{"formula": "amorphous SiO2 with 4.1 OH/nm²", "case": "band of the O-H stretch of hydrogen-bonded OH bonded to Si (the higher in wavenumber of 2 such; one mode per cell) at the reacting site after the step O-H* + SiH3(NiPr2) → O-SiH3* + HNiPr2, lateral cell size 1.5 nm²", "xc": "r2SCAN+rVV10", "remark": "not checked against measurements; one small patch, and a learned potential made the glass; the product may have lower forms", "IR intensity per cell with the field normal to the surface [km/mol]": 13}